Calculated properties

RbTlBr3 in R-3, Zn substituting for Tl (site 1 of 2), 1 in 6 by r²SCAN+D3(BJ)-ATM => ΔE_sub -0.06 eV
CsFeMo2O8 in P-3, neutral Fe-on-Mo antisite, 36-atom cell by PBEsol+DMFT (remark: not the ground state) => long-time d-shell moment in the paramagnet (maximum over sites) 4.590 μ_B, largest instantaneous d-electron local moment 4.634 μ_B